Crystal  Symmetry  Functional  Result
Fr2Zn2S3  #12  DFT-HSE06  calculated direct band gap 2.76 eV; calculated SOC-corrected band gap 2.73 eV; calculated Eg^dir (with SOC) 2.73 eV
K5AmO6  #12  DFT-r2SCAN  DOS effective mass md* of the conduction band 17 m_0; effective DOS Nc (T = 300 K) 1.8e+21 per cm³; separation between the lowest conduction band and the next one of the same spin 0.00 eV; ΔE from CBM to opposite-spin CBM 0.93 eV; hole effective mass mp* 10 m_0; mdh* 6.9 m_0